Simulation summary

Task: estimate the r2SCAN+rVV10 result for MeOH adsorbed on bare rutile GeO2(110) (coverage 0.93 per nm², intact).
Answer: shortest O_ads–Ge_surf bond distance 1.99 Å, H-bond distance (shortest), adsorbate O-H donor, H···O acceptor 1.64 Å, largest O-H bond length change upon adsorption 0.060 Å, largest C-O bond length change upon adsorption 0.029 Å and largest C-H bond length change upon adsorption -0.007 Å